{"compound": "cubic Ba2LaCoO6", "space_group": "Fm-3m", "system": "(001) biaxial strain, ε = -1%", "method": "GAM", "density of states within about 0.2 eV of the Fermi level [states/eV per atom]": 0.632, "spin polarisation near the Fermi level [%]": -99.04, "largest spin moment on one atom [μB]": 1.580, "energy relative to the unstrained cell [meV/atom]": 2.273, "mean in-plane stress, positive in tension [GPa]": -2.105}